Sm5Mg4N7S4 (P4/mmm, No. 123) by r2SCAN+rVV10 -> modulus of rigidity (G) 44 GPa, Young's modulus E 113 GPa
Bi8B27O36F9 (P1, No. 1) by r2SCAN+rVV10 -> modulus of rigidity (G) 28 GPa, Young's modulus E 68 GPa
CsMgPdF5 (Imma, No. 74) by r2SCAN+rVV10 -> modulus of rigidity (G) 16 GPa, Young's modulus E 44 GPa
LaScGe (I4/mmm) by r2SCAN -> modulus of rigidity (G) 43 GPa, Young's modulus E 106 GPa
CoAlO3 (C2/m, No. 12) by r2SCAN+U -> modulus of rigidity (G) 105 GPa, Young's modulus E 270 GPa
FePaO4 (I41/amd) by r2SCAN+U -> modulus of rigidity (G) 55 GPa, Young's modulus E 152 GPa
Pb2(BO3)Br (P321, No. 150) by r2SCAN+rVV10 -> modulus of rigidity (G) 16 GPa, Young's modulus E 42 GPa
Rb2HgBr4 (P21, No. 4) by r2SCAN+rVV10 -> modulus of rigidity (G) 4 GPa, Young's modulus E 12 GPa
CsNaSe (P4/nmm, No. 129) by r2SCAN+rVV10 -> modulus of rigidity (G) 10 GPa, Young's modulus E 26 GPa
BaYCuTe3 (Cmcm) by r2SCAN+rVV10 -> modulus of rigidity (G) 21 GPa, Young's modulus E 55 GPa
NaAcTe2 (Fm-3m) by r2SCAN+rVV10 -> modulus of rigidity (G) 12.5 GPa, Young's modulus E 34.2 GPa
Eu2TiN3H (Immm, No. 71) by r2SCAN -> modulus of rigidity (G) 93 GPa, Young's modulus E 227 GPa